First-principles data

We ran r²SCAN+rVV10 on the band of the bend of OH bonded to Al (mixed with the symmetric Al-O stretch of OH bonded to Al; skeletal bend at Al bonded to four O; the higher in wavenumber of 2 such; one mode per cell) at the reacting site before the step Al-O-H* + HfCl4 → Al-O-HfCl3* + HCl (earlier: AlMe3 monomer binds at O-H and loses Me as CH4, then H2O replaces the grafted group's Me with OH, releasing CH4 (twice)) on SiO2(101) (α-cristobalite, 4.9 single silanols/nm²) (1.6 nm² cell) (remark: not checked against measurements; less sure, as it couples to atoms that were held) and found that its IIR per cell (E ⊥ surface) is 15 km/mol. When the band of the bend of SiH bonded to three Si (2 modes per cell) at the reacting site after the step O-H* + HfCl4 → O-HfCl3* + HCl on OH/H-terminated Si(100)-(2×1) (one of each per dimer, all OH on the same side of the dimer row) (1.2 nm² cell) is calculated with PBEsol (remark: not checked against measurements; the product may have lower forms), the IIR per cell (E ⊥ surface) is 0.9 km/mol. We ran PBEsol on the band of the symmetric Co-O stretch of O bonded to two Co and Mo (one mode per cell) at the reacting site after the step MoO2Cl2 → MoO2Cl* + Cl* on clean (0001) surface of cobalt (0.8 nm² cell) (remark: not checked against measurements; the product may have lower forms) and found that its IIR per cell (E ⊥ surface) is 0.4 km/mol. We ran rev-vdW-DF2 on the band of the Si-H stretch of SiH3 bonded to O (the 3rd highest in wavenumber of 3 such; one mode per cell) at the reacting site after the step O-H* + SiH3(NiPr2) → O-SiH3* + HNiPr2 on a-InGaZnO4 terminated by OH at an areal density of 6.9 nm⁻² (1.2 nm² cell) (remark: not checked against measurements; one small patch, and a learned potential made the glass; the product may have lower forms) and found that its IIR per cell (E ⊥ surface) is 1.2 km/mol. When the band of the symmetric N-H stretch of weakly hydrogen-bonded NH2 bonded to Si (one mode per cell) at the reacting site before the step N-H* + B2H6 → N-B2H5* + H2 on (0001) face of beta-Si3N4 carrying 6.0 NH2 sites and 6.0 NH sites per nm² (1.5 nm² cell) is calculated with PBEsol (remark: not checked against measurements; rough, from few k-points), the absolute IR intensity A per cell (E ∥ surface, both directions summed) is 230 km/mol. We ran PBEsol on the band of the bend of NH bonded to two Hf and Mo (the higher in wavenumber of 2 such; one mode per cell) at the reacting site after the step N-H* + MoO2Cl2 → N-MoO2Cl* + HCl on aminated monoclinic HfO2(001) with 3.8 bridging NH2 and 3.8 bridging OH per nm² (1.1 nm² cell) (remark: not checked against measurements; the product may have lower forms; rough, from few k-points) and found that its absolute IR intensity A per cell (E ∥ surface, both directions summed) is 15 km/mol. When the band of the bend of CH bonded to two C and Ru (mixed with the C-C stretch of CH bonded to two C and Ru; the 3rd highest in wavenumber of 6 such; 2 modes per cell) at the reacting site after the step RuCp2 → Ru(C5H5)* + C5H5* on clean (110) surface of molybdenum (1.1 nm² cell) is calculated with PBEsol (remark: not checked against measurements; the product may have lower forms), the IIR per cell (E ⊥ surface) is 0.2 km/mol.